DFT results

NbZnGa (space group P4/nmm, #129), (001) face, 13.6 Å thick
functional: PET-OMat-S (machine-learned potential)
surface formation energy: 1.63 J/m2

MgCu₅ (space group C2/m, #12), (100) face, 3.9 Å thick
functional: SG4
remark: doubtful: it includes the strain energy of another functional's geometry
surface formation energy: 1.88 J/m2

Y₂Zn₆Ge₃ (space group P6̄2m, #189), (101̄0) face, 19.4 Å thick
functional: PBEsol
surface formation energy: 1.19 J/m2

Hf3Rh2NiGa3 (space group P-62m), (10-10) surface, 18.4 Å film
functional: HSE12s
remark: doubtful: it includes the strain energy of another functional's geometry
surface formation energy: 2.26 J/m2

Cd₂HgTe₃ (space group Pmn2₁, #31), (100) face, 4.6 Å thick
functional: SevenNet-l3i5 (machine-learned potential)
surface formation energy: 0.11 J/m2

ordered Cd₀.₈Zn₀.₂S (space group R3m, #160), (112̄0) face, 4.0 Å thick
functional: HSE06
surface formation energy: 0.31 J/m2

Ta₃Ni₂ (space group I4/mmm, #139), (110) face, 4.5 Å thick
functional: HSE06
remark: doubtful: it includes the strain energy of another functional's geometry
surface formation energy: 2.52 J/m2

Ti3NbC2N2 (space group R3m), (11-20) surface, 4.6 Å film
functional: r2SCAN+rVV10
remark: doubtful: it includes the strain energy of another functional's geometry
surface formation energy: 3.63 J/m2

HfZrB4 (space group P6/mmm), (11-20) surface, 6.3 Å film
functional: HSE06
remark: doubtful: it includes the strain energy of another functional's geometry
surface formation energy: 3.83 J/m2

Al₅P₂As₂Sb (space group R3m, #160), (112̄0) face, 8.0 Å thick
functional: LDA
remark: doubtful: it includes the strain energy of another functional's geometry
surface formation energy: 0.85 J/m2

WIr (space group P4/mmm, #123), (110) face, 11.7 Å thick
functional: r2SCAN+SOC
surface formation energy: 3.67 J/m2

NaO (space group Cmce, #64), (110) face, 8.6 Å thick
functional: PBEsol+D3
remark: doubtful: it includes the strain energy of another functional's geometry
surface formation energy: 0.85 J/m2

ceria (CeO₂) (space group Fm3̄m, #225), (111) face, 6.2 Å thick
functional: optB88-vdW
remark: doubtful: it includes the strain energy of another functional's geometry
surface formation energy: 0.87 J/m2
experimental value: CeO2 (Fm-3m): mean surface energy 0.86 J/m² (surface enthalpy, hydrated surface, averaged over facets, calorimetry on nanoparticles)

Li₂PbO₃ (space group C2/c, #15), (010) face, 9.3 Å thick
functional: HSE06
surface formation energy: 1.37 J/m2

Heusler Rh₂CuSn (space group Fm3̄m, #225), (110) face, 8.7 Å thick
functional: r²SCAN
surface formation energy: 1.72 J/m2

half-Heusler HfRhAs (space group F4̄3m, #216), (110) face, 12.7 Å thick
functional: r2SCAN+SOC
surface formation energy: 1.85 J/m2